Calculated properties

According to PBEsol, ordered Ga₀.₇₅Al₀.₂₅N in No. 160 has a density ρ of 5.442 g/cc, a ⟨d_NN⟩ of 1.924 angstrom, a lattice parameter along the a axis of 3.159 angstrom, a c lattice constant of 30.95 angstrom and a mean N-site bond distance (CN = 4) of 1.935 angstrom.

According to PBE, antifluorite K₂O has a density ρ of 2.293 g/cc, a ⟨d_NN⟩ of 2.808 angstrom, a lattice parameter along the a axis of 6.486 angstrom and a mean K-site bond distance (CN = 3) of 2.808 angstrom. In experiments on K2O (Fm-3m), the density is 2.32 g/cm³ (cubic, 293 K, listed as specific gravity) and a = 6.44 Å (fluorite, X-ray diffraction).

According to PBEsol, TiSi2O6 in C222 has a density ρ of 2.324 g/cc, a ⟨d_NN⟩ of 1.650 angstrom, a lattice parameter along the a axis of 5.175 angstrom, a unit-cell parameter b of 9.456 angstrom, a c lattice constant of 5.842 angstrom and a mean Ti-site bond distance (CN = 4) of 1.803 angstrom.

According to r²SCAN, Ti₂Al₃C₄ in No. 194 has a density ρ of 3.859 g/cc, a ⟨d_NN⟩ of 2.040 angstrom, a lattice parameter along the a axis of 3.242 angstrom, a c lattice constant of 21.25 angstrom and a mean Ti-site bond distance (CN = 6) of 2.277 angstrom.

According to PBE, Li4CTe6O in P-62m has a density ρ of 4.809 g/cc, a ⟨d_NN⟩ of 2.388 angstrom, a lattice parameter along the a axis of 6.422 angstrom, a c lattice constant of 7.940 angstrom and an average Te-site bond length (first coordination sphere) of 2.137 angstrom.

At the PBE level, MnNiV2O7 in C2 (remark: not the ground state) shows a density ρ of 4.036 g/cc, a ⟨d_NN⟩ of 1.783 angstrom, a lattice parameter along the a axis of 6.417 angstrom, a unit-cell parameter b of 8.564 angstrom, a c lattice constant of 5.040 angstrom and a conventional unit cell angle β of 103.4 °.

According to r²SCAN, Ta₃VN₄O₄ in No. 8 has a density ρ of 7.601 g/cc, a ⟨d_NN⟩ of 1.893 angstrom, a lattice parameter along the a axis of 12.85 angstrom, a unit-cell parameter b of 3.856 angstrom, a c lattice constant of 6.591 angstrom and a conventional unit cell angle β of 107.2 °.

According to PBE, Sb₃GaAs₄ in No. 160 has a density ρ of 4.351 g/cc, a ⟨d_NN⟩ of 2.641 angstrom, a lattice parameter along the a axis of 3.945 angstrom and a mean Sb-site bond distance (CN = 4) of 3.027 angstrom.

According to PBEsol, Mn₂SnTiO₆ in No. 146 has a density ρ of 5.512 g/cc, a ⟨d_NN⟩ of 1.991 angstrom, a lattice parameter along the a axis of 5.228 angstrom, a c lattice constant of 14.22 angstrom and a mean Sn-site bond distance (CN = 6) of 2.090 angstrom.

According to PBEsol, ordered Sc₀.₅In₀.₅N in No. 164 has a density ρ of 6.600 g/cc, a ⟨d_NN⟩ of 2.268 angstrom, a lattice parameter along the a axis of 3.227 angstrom, a c lattice constant of 15.72 angstrom and a mean In-site bond distance (CN = 6) of 2.305 angstrom.

At the rVV10 level, CdSiSe₃ in No. 8 (at 1.5 GPa) shows a density ρ of 5.101 g/cc, a ⟨d_NN⟩ of 2.448 angstrom and an average Cd-site bond length (first coordination sphere) of 2.807 angstrom.

According to PBE, ScAlN₂O₈ in No. 5 has a density ρ of 2.850 g/cc, a ⟨d_NN⟩ of 1.466 angstrom, a lattice parameter along the a axis of 5.726 angstrom, a unit-cell parameter b of 6.550 angstrom, a c lattice constant of 7.084 angstrom and a conventional unit cell angle β of 91.42 °.